DFT results

Task: estimate the LAK on r2SCAN geometries result for an O atom (bonded to 3 In; 3.23 Å from the defect) at an O vacancy (charge 0; the missing O was bonded to 4 In; nearest metals In at 1.7 Å, In at 1.9 Å, In at 2.4 Å, In at 2.7 Å and In at 3.6 Å) in amorphous 2:1:1 indium-gallium-zinc oxide (remark: such values missed their lab check; a learned potential made the glass).
Answer: ¹⁷O C_Q 3.95 MHz

Task: estimate the ωB97M-V//r2SCAN+rVV10 result for CO adsorbed on Si(100)-(2×1), with one H on each dimer atom (coverage 0.85 per nm², reacted: its C on 2 Si, inserted into a surface bond, and in the surface 1 Si-Si bond opened) (remark: not checked against measurements; other products may be lower).
Answer: reactive adsorption energy relative to the gas-phase molecule (negative = exothermic) 0.07 eV

Task: estimate the r2SCAN+rVV10 result for CH4 adsorbed on fluorinated monoclinic HfO2(001), with 7.6 bridging F per nm² (coverage 0.95 per nm², intact) (remark: one of several forms of this termination; the surface is metastable, as it has a lower form).
Answer: sum of the net atomic Bader charges over the adsorbate 0.03 e and change in vacuum level on adsorption -0.28 eV

Task: estimate the RPBE result for Al [Fm-3m] ((111)[11-2] shear at a constant hydrostatic pressure of 8 GPa, other stress components relaxed, stress and strain relative to the hydrostatic state) (remark: not checked against measurements; in r2SCAN an instability sets in before the peak).
Answer: theoretical strength in shear τ_th (first local maximum of the Cauchy stress) 4.34 GPa and engineering shear strain at peak shear stress 19 %

Q: What does PBE0-D3(BJ)//ωB97X-D3(BJ) give for ion-pair production in the gas phase (e + RuH(PF3) → RuH⁺ + PF3⁻ + e) (remark: not checked against measurements; a ground state's spin is unsure)?
A: The thermochemical threshold E_th(0 K) is 10.51 eV.

Task: estimate the PBE0-D3(BJ)//ωB97X-D3(BJ) result for the gas-phase dissociation IMe → C5H7N2 (SMILES [CH2]n1[c-][n+](C)cc1) + H (parent molecule: 1,3-dimethylimidazol-2-ylidene) (remark: not checked against measurements).
Answer: energy required to break the bond at T = 0 K 3.89 eV

Task: estimate the PBEsol on HSE06 geometries result for Al on N's site in wurtzite AlN [P63mc] (charge +1, spin 3/2, about C3v symmetry, nucleus: Al with 4 N at 1.88 to 2.12 Å and 4 Al at 2.39 to 2.61 Å, 2.39 Å from the atom with the most spin) (remark: the isotropic part lacks core polarization).
Answer: isotropic hyperfine parameter a for ²⁷Al 8.88 MHz and ²⁷Al dipolar hyperfine coupling b (A_∥ = a_iso + 2b) 5.37 MHz

Task: estimate the transition-state theory on rev-vdW-DF2//r2SCAN+rVV10 result for MoCl5 adsorbed on a full inhibitor layer of phenol (bound by phenol → C6H5O* + ½ H2; 2.6 per nm²) on bare molybdenum(110) (1.54 nm² supercell) (remark: not checked against measurements; each molecule is taken to wait as the bound ion; the adsorbed precursor is ionized, so this holds only at about one per cell; with estimated vibrations).
Answer: Arrhenius E_des for intact molecular desorption at 400 °C 1.09 eV, lg(k_des/s⁻¹), molecular desorption, T = 250 °C 6.3, lg(k_des/s⁻¹), molecular desorption, T = 400 °C 8.7 and lg(k_des/s⁻¹), molecular desorption, T = 550 °C 10.2